DFT results

Crystal & System & Theory & Remark & Result \\
\hline
amorphous SiO$_{2}$ surface bearing 4.1 OH groups per nm² & reaction [C2H3O2]* + HfCp(NMe2)3 → NMe2* + [C2H3O2]Hf(C5H5)(NMe2)2 (HfCp(NMe2)3 = (cyclopentadienyl)tris(dimethylamido)hafnium) at a full inhibitor layer of acetic acid (bound by AcOH + OH* → C2H3O2* + H2O; 3.4 per nm²), A = 1.45 nm² per cell & r2SCAN+rVV10 & an unconfirmed saddle; one patch of a glass that a learned potential made; the slab has a lower form & Bader net atomic charge of the reacting Si at the saddle point 3.27 e; Bader net atomic charge of the reacting O at the saddle point -1.32 e; Bader net atomic charge of the reacting Hf at the saddle point 2.42 e; Bader net atomic charge of the reacting N at the saddle point -1.46 e \\
β-Si$_{3}$N$_{4}$(0001) terminated with 6.0 NH$_{2}$/nm² and 6.0 NH/nm² & etch step (*N)2SiF2 + H(g) → (*N)SiF2• + *NH (H• breaking the Si-N back bond, from the N side; once the site has reacted with 1 HF; the site also has a dative bond to *NH2), surface area of 1.50 nm² per cell & r2SCAN+rVV10 & - & QTAIM charge of the reacting Si atom in the transition state 3.27 e; QTAIM charge of the reacting N atom in the transition state -2.11 e; QTAIM charge of the reacting H atom in the transition state -0.09 e \\